Simulation summary

[PBEsol] orthorhombic Cd₄ZnS₃Se₂ (Imm2): polycrystalline transverse sound velocity = 1.910 km/s, Debye temperature (elastic) = 219.5 K
[MACE-MPA-0+D3(BJ) (machine-learned potential)] monoclinic GaAl₅P₂As₄ (Cm): Debye temperature (elastic) = 389.1 K